When Mo atom migration along the coincidence-matched Ir(111)/TiN(111) heterointerface with Ti-terminated TiN (matched at 16:13 surface cells, rotated by 13.9°, TiN strained by 0.8% and 0.8%) is calculated with PBEsol (remark: the same calculation in r2SCAN missed its lab check; an idealized interface; metastable, as the host can rebuild around the defect), the activation enthalpy of diffusion in the [-101] direction, including any defect formation enthalpy is 4.48 eV, the activation enthalpy of diffusion in the [1-21] direction, including any defect formation enthalpy is 4.48 eV, the activation energy difference relative to bulk diffusion, along the easiest direction is -0.48 eV and the difference between grain-boundary and bulk activation energies plus segregation energy (lowest-barrier direction) is -0.31 eV.

When the etch step (*Ge)GeF3 + F(g) → *Ge• + GeF4(g) (F• breaking the last Ge-Ge back bond; once the site has reacted with 2 HF) on mono-H-terminated Ge(100)-(2×1) (one H bonded to each dimer atom) (1.28 nm² cell) is calculated with r²SCAN+rVV10 (remark: its electronic state is in doubt), the zero-point energy correction to the activation barrier, measured from the initial state of the path is 0.00 eV and the zero-point energy correction to the transition-state energy, relative to the separated reactants is 0.05 eV.

When an Os dopant on a Ga site (Os_Ga) in GaN (gallium mononitride) (charge +3, spin 1, about C3v symmetry, nucleus: Ga with 4 N at 1.91 to 2.07 Å, 3.27 Å from the atom with the most spin, mean of 6 alike) is calculated with DD-PBE0 on HSE06 geometries, the nuclear quadrupole coupling constant (NQCC) of gallium-69 is 42.5 MHz and the Voronoi spin population of the atom is 0.013 electrons.

We ran r²SCAN on an Ag dopant on a Ti site (Ag_Ti) in N2TaTi (space group #141) (an ordered alloy) and found that its net Bader charge of silver is 0.54 e, its Ag site moment, m(Ag) is 0 μ_B, its Ω_rel is 6.7 Å^3 and its d_min(Ag-N) is 2.30 Å.

We ran r²SCAN+rVV10//rev-vdW-DF2 on the reaction CH2C(O)CHC(CH2)O* → CH2C(O)CHC(CH)O* + H* on Rh(100) (remark: the same calculation in rev-vdW-DF2 missed its lab check) and found that its activation barrier relative to the adsorbed reactant is 0.81 eV.

We ran ωB97X-D3(BJ) on the gas-phase abstraction Ru(CH3)Cp(CO)2 + CH3 → Ru(CH2)Cp(CO)2 + CH4 and found that its first reactant's reacting C–H bond length is 1.10 Å, its first-reactant Mayer bond order for the C–H bond that undergoes reaction is 0.96, its Hirshfeld charge of Ru in the first reactant is 0.33 e and its Hirshfeld partial charge on C at the reaction center of the first reactant is -0.25 e.

We ran r²SCAN+rVV10 on the reaction Si-N + HBr → Si-Br + H-N of one molecule with one Si-N bond in non-crystalline SiOCN with 11 atom % H (represented by Si40O40N18C10H14) (at one 1.69 Å bond picked for a low transition state, with the attacked Si bonded to 2 O and 2 N, and the leaving N to 1 H and 2 Si at angles of 117° and 135° to the bond) (remark: this method missed its lab check on reaction energies; the glass is a bond-switching model; the attacked bond doesn't fully break) and found that its ΔrG at 25 °C and gas partial pressures of 1 bar each is 0.18 eV, its ΔrG at 400 °C and gas partial pressures of 1 bar each is 0.77 eV and its ΔrG at 900 °C and gas partial pressures of 1 bar each is 1.53 eV.

When a complex of a Ge dopant on a Zr site and a La dopant on a Zr site (Ge_Zr–La_Zr) in monoclinic zirconium(IV) oxide (charge -1, atom: O with 1 Ge at 1.83 Å, 1 Zr at 2.14 Å and 1 La at 2.34 Å, 1.8 Å from the defect) is calculated with r²SCAN ΔSCF (remark: such values missed their lab check), the O 1s core-level shift relative to the same site in the perfect crystal is -0.22 eV, the O 1s BE shift referenced to the mean over O sites in the pristine host is -0.44 eV, the O 1s initial-state CLS vs. the equivalent site in defect-free bulk is -0.30 eV and the final-state contribution to the O 1s core-level shift relative to the same site in the perfect crystal is 0.08 eV.

We ran rev-vdW-DF2 on the band of the Si-O stretch of OH bonded to Si (2 modes per cell) at the reacting site after the step Hf-O-H* + InMe3 → Hf-O-InMe2* + CH4 (earlier: HfCl4 binds at O-H and loses Cl as HCl, then H2O replaces the grafted group's Cl with OH, releasing HCl (three times)) on α-cristobalite SiO2(101) with 4.9 single silanols per nm² (1.6 nm² cell) (remark: such values missed their lab check in r2SCAN+rVV10; the product may have lower forms) and found that its intensity-weighted harmonic frequency ΣI_iω_i/ΣI_i is 920 cm⁻¹.

We ran ωB97M-V//ωB97X-D3(BJ) on gaseous TiH(vinyl)3 (name: hydridotrivinyltitanium) and found that its energy change of the cation on relaxation from the neutral geometry (with rearrangement) is -3.78 eV.

When a complex of an Y dopant on a Ca site and a F self-interstitial (Y_Ca–F_i) in CaF2 (calcium difluoride) (space group #225) (in its lowest form at each charge) is calculated with DD-r²SCAN (remark: not checked against measurements), the relaxation volume of the defect with charge +1, electron chemical potential at the VBM is 6.1 Å^3 and the relaxation volume of the defect with charge +1, electron chemical potential at the CBM is 17.5 Å^3.

We ran r²SCAN+rVV10 on a loss peak (mostly the symmetric C-H stretch of CH3 bonded to Si) in the infrared difference spectrum (after less before, reacting groups only, field normal to the surface, 20 cm-1 line width) of the step SiH2CH3* → SiH* + CH4(g) (at two bonded surface atoms (Si-SiH2CH3 and Si-H)) on otherwise H-covered Si(110) (1.3 nm² cell) (remark: not checked against measurements; the product may have lower forms) and found that its lost infrared intensity, normalised to one cell and quoted for a single line of matching height is 2.7 km/mol.

When H interstitial in amorphous In-Ga-Zn-O (In:Ga:Zn = 10:1:1) (mean over sites) is calculated with DD-PBE0 + transition-state theory with r²SCAN prefactors (remark: a learned potential made the glass; not checked against measurements; in r2SCAN it would probably ionise first at some sites), the base-10 logarithm of the transition-state-theory rate (per second) of the lowest-barrier H hop between metal neighbors, q = -1, 100 °C is 1.4.

When one impact of a neutral 50 eV Ar atom on single-layer WSe2 (incident along the normal, aimed at a point 0.1 Å from the middle of the widest gap between the top atoms, on a line that passes 1.81 Å from Se at the top and 1.94 Å from Se at the top, slab at 0 K, depths below the host's highest atom, negative above it) is calculated with r²SCAN molecular dynamics (remark: one trajectory, not a mean), the E_kin,slab(t = 0.8 fs) is 0.00 eV, the E_kin,slab(t = 5 fs) is 0.00 eV, the E_kin,slab(t = 9.2 fs) is 0.00 eV, the E_kin,slab(t = 13.5 fs) is 0.03 eV, the E_kin,slab(t = 18 fs) is 0.32 eV and the E_kin,slab(t = 19.9 fs) is 0.68 eV.

When the reaction Co(s) + Al(CH3)3(g) → CoAl(s) + 3/4 C(s) + 9/4 CH4(g) is calculated with optB88-vdW//rev-vdW-DF2 (remark: this method missed its lab check, putting depositions too far uphill), the ΔE_elec of reaction is -2.32 eV, the thermodynamic driving force as ΔG of reaction at 200 °C, each gas at 1 bar is -2.61 eV, the thermodynamic driving force as ΔG of reaction at 300 °C, each gas at 1 bar is -2.67 eV and the thermodynamic driving force as ΔG of reaction at 400 °C, each gas at 1 bar is -2.73 eV.

When an ordered monolayer of the aminosilane C12H29NSi (O-H* + R-SiMe2(NMe2) → O-SiMe2R* + HNMe2, R = octyl) on hydroxylated (001) surface of monoclinic HfO2, with 7.6 bridging OH per square nanometre (2.53 molecules per nm², 2 per cell) is calculated with BEEF-vdW on rev-vdW-DF2 geometries (remark: not checked against measurements), the energy of reaction per attached molecule starting from the unfunctionalised substrate and the gas (negative if downhill) is -1.04 eV.

When the aqueous cleavage of the Si-Ge bond of Si(GeH3)(OH)2-GeH3 (a cluster model of SiGe) by HF2⁻ (2 further explicit waters, etchant at 1 mol/L, associative path) is calculated with ωB97M-V/C-PCM//B3LYP-D4 (remark: this method missed its lab check), the G_rel of the reactant complex (RC) at 25 °C, with the infinitely separated reactants set to zero is 12.2 kJ/mol, the ΔG of TS1 for Si-F bond formation at 25 °C with respect to the separate reactants is 45.5 kJ/mol, the ΔG of the first intermediate (adduct) vs. separated reactants at 25 °C is 20.2 kJ/mol, the Gibbs free energy change ΔG on going from the separated reactants to the second TS (Si–Ge scission) at 25 °C is 26.4 kJ/mol, the relative free energy of the bond-cleaved second intermediate bearing a new group on its center (25 °C, sum of isolated reactants set to zero) is 6.6 kJ/mol and the relative free energy of TS3 (3 H transfers, 25 °C, isolated reactants = 0) is 16.0 kJ/mol.

When N on B's site next to a vacancy of B in h-BN (space group P63/mmc) (at the measured lattice, charge +1, spin 1, about C2v symmetry, nucleus: B with 3 N at 1.42 to 1.44 Å, 2.5 Å from the atom with the most spin, mean of 2 alike) is calculated with HSE06 (remark: in a test radical the isotropic part was over 25% off the all-electron value), the smallest-magnitude ¹¹B A-tensor principal component is -0.72 MHz, the middle ¹¹B hyperfine tensor eigenvalue (ordered by magnitude) is -0.87 MHz, the ¹¹B principal hyperfine component Azz (largest in magnitude) is -2.51 MHz and the part of the ¹¹B hyperfine constant a_iso due to core-electron spin polarization is -0.72 MHz.

When interstitial Mn (Mn_i) in alpha-aluminum(III) oxide (space group #167) (charge +3, 2 unpaired electrons, no free-carrier scattering, averaged over directions) is calculated with HSE06 (partly with r²SCAN force constants) + T-matrix and Boltzmann transport (remark: the same calculation in r2SCAN missed its lab check on dopants that give free carriers; the defect's scattering is probably a little low; leaves out scattering by the defect's spin or reorientation), the threshold defect concentration (10% decrease in lattice thermal conductivity κ_lat, 300 K) is 2.5e+19 per cm³ and the threshold defect concentration (50% decrease in lattice thermal conductivity κ_lat, 300 K) is 3.9e+20 per cm³.

We ran rev-vdW-DF2 on the MoSSe/MoSSe bilayer (AbA BcB, bottom layer Se-Mo-S, top layer S-Mo-Se, both read upward) (at -2% biaxial strain, sites lettered from the bottom, anions in capitals) (remark: not checked against measurements) and found that its VB edge position relative to E_vac on the upper side is -4.993 eV and its CB edge position vs. top vacuum level is -3.993 eV.

When an interstitial H atom close to the interface of HfO2/SiO2 with Si0.75Ge0.25(001) pseudomorphically strained to Si (0.6 Å into the Si0.75Ge0.25 from interface 1, the upper (001) face of Si0.75Ge0.25 against SiO2, bonded to 2 Si at charge +1, bonded to 1 Si at charge -1, Fermi level at the VBM of Si0.75Ge0.25, against H2 molecules) is calculated with HISS (remark: one site in one model; not checked against measurements), the formation energy of the +1 charge state is 0.49 eV and the formation energy of the 0 charge state is 1.38 eV.

When the aqueous cleavage of the Si-Si bond of SiHF2-SiH3 (a cluster model of silicon) by water (helped by NH3) (3 further explicit waters, etchant at 1 mol/L, associative path) is calculated with DLPNO-CCSD(T)/CBS//B3LYP-D4 plus ωB97M-V/SMD solvation (remark: this method missed its lab check), the G_rel of the reactant complex (RC) at 25 °C, with the infinitely separated reactants set to zero is 31.7 kJ/mol, the G_rel of the 1st TS (Si–O formation with 2-fold H transfer, 25 °C, separated reactants as reference) is 40.0 kJ/mol, the ΔG of the first intermediate (adduct) vs. separated reactants at 25 °C is -11.5 kJ/mol, the G(TS2) − G(separated reactants) for the Si–Si bond-breaking step at 25 °C is 43.5 kJ/mol, the relative free energy of the bond-cleaved second intermediate bearing a new group on its center (25 °C, sum of isolated reactants set to zero) is 26.5 kJ/mol and the relative free energy of TS3 (2 H transfers, 25 °C, isolated reactants = 0) is 37.6 kJ/mol.

We ran r²SCAN on SnO2 (P42/mnm) with I on 3.12% of the O sites (1.7×10²¹ cm⁻³) (periodic array of neutral dopants, at the undoped r2SCAN lattice, site symmetry m) (remark: not checked against measurements; the host is distorted throughout the cell; another form is close in energy, and other methods may prefer it) and found that its change in Fermi level penetration into the conduction band caused by the spin–orbit interaction (undoped host, rigid-band model, matched electron concentration) is -0.001 eV.

We ran PBEsol on r²SCAN geometries on an extra Mo atom in densified amorphous SiO2 (charge 0, mean over cells' lowest sites) (remark: not checked against measurements; the glass is a bond-switching model) and found that its solution energy with respect to elemental bulk Mo is 5.43 eV and its solution energy with a gas-phase Mo atom as reference is -1.68 eV.

When a ZrSSe monolayer on a GaSe monolayer in AbbA CbA stacking, with ZrSSe ordered S-Zr-Se from the bottom (sites lettered from the bottom, anions in capitals, strained to a common lattice) is calculated with LDA (remark: not checked against measurements), the stacking energy relative to AbbA BaC is -22.74 meV per unit cell, the vertical separation between the closest atomic planes of neighboring layers is 2.886 Å, the electrostatic potential jump from the vacuum below to the vacuum above is -139.9 mV, the rigid-layer shear mode frequency is 17.6 cm⁻¹ and the rigid-layer LBM frequency is 32.9 cm⁻¹.

We ran r²SCAN on HSE06 geometries on Si on P's site in zinc-blende GaP (space group F-43m) (charge 0, spin 1/2, about Cs symmetry, nucleus: P with 4 Ga at 2.36 to 2.37 Å, 3.88 Å from the atom with the most spin, mean of 2 alike) (remark: probably depends on the cell's size; sensitive to the k-mesh) and found that its Voronoi spin population of the atom is 0.043 electrons.

We ran r²SCAN on an ordered alloy formed by replacing 1 out of every 16 W atoms with Os in W (wolfram) (space group #229) (neutral W15Os cell of symmetry Pm-3m, in tension along [100], other stresses relaxed) and found that its lateral strain ε_lat normal to the plane containing the load axis and [010] at 1% longitudinal tensile strain is -0.3 %, its lateral strain ε_lat normal to the plane containing the load axis and [010] at 2.5% longitudinal tensile strain is -0.7 %, its lateral strain ε_lat normal to the plane containing the load axis and [010] at 5% longitudinal tensile strain is -1.4 %, its lateral strain ε_lat normal to the plane containing the load axis and [010] at 7.5% longitudinal tensile strain is -2.1 %, its lateral strain ε_lat normal to the plane containing the load axis and [010] at 10% longitudinal tensile strain is -2.9 % and its lateral strain ε_lat normal to the plane containing the load axis and [010] at 12.5% longitudinal tensile strain is -3.7 %.

We ran r²SCAN on an O vacancy near the interface of HfO2/SiO2 on Si(001) (model 2) (1.1 Å into the amorphous HfO2 from interface 3, the second interface of SiO2 with HfO2, at a site bonded to 2 Hf + 1 Si) (remark: one site in one model; one charge is only metastable; the same calculation in HSE06 missed its lab check) and found that its +1/0 CTL with respect to the VBM of Si is -0.57 eV.

We ran LAK on r²SCAN geometries on a Ga atom (bonded to 5 O; 3.99 Å from the defect) at an O vacancy holding two H (charge 0; as two H on metals; the missing O was bonded to 2 Ga and 1 Zn; nearest metals Ga at 1.7 Å, Ga at 1.9 Å, Zn at 2.0 Å, Ga at 3.0 Å and Ga at 3.2 Å) in amorphous Ga-Zn oxide (Ga:Zn = 5:1) (remark: such values missed their lab check; a learned potential made the glass; the sign means little, as η is near 1) and found that its NQCC C_Q for Ga-71 is 16.2 MHz.

We ran r²SCAN+rVV10 on acetic acid adsorbed on bare rutile GeO2(110) (coverage 0.93 per nm², intact) (remark: at best metastable, as a reacted form is lower in r2SCAN+rVV10) and found that its d_min(O_ads-Ge_surf) is 1.97 Å, its shortest H-bond length, O-H···O, measured from the adsorbate's H to the acceptor O is 1.96 Å, its maximum adsorption-induced C–O bond length change is -0.051 Å, its maximum adsorption-induced O–H bond length change is 0.023 Å and its largest-magnitude change in C-C bond length on adsorption (signed) is -0.018 Å.

When the gas-phase protolysis HfF4 + (CH3)2NNH2 → Hf(CH3N(CH3)NH)F3 + HF is calculated with CCSD(T)//ωB97X-D3(BJ) (remark: the same calculation in ωB97M-V missed its lab check on transition metals' reaction enthalpies), the reaction enthalpy ΔHr (298 K) is 38.8 kJ/mol.

When interstitial Mo (Mo_i) in rhombohedral lanthanum aluminium oxide is calculated with r²SCAN with HSE06 band edges (remark: a lower state may be missing; less sure for a partly filled d or f shell; r2SCAN misplaces the host's 4f levels; the host's gap may be too narrow), the (2+/+) double donor level above the valence band is 3.04 eV, the (2+/+) double donor level below the conduction band is 2.28 eV, the (+/0) donor level above the valence band is 3.66 eV, the (+/0) donor level below the conduction band is 1.66 eV, the (0/-) acceptor level above the valence band is 4.58 eV and the (0/-) acceptor level below the conduction band is 0.74 eV.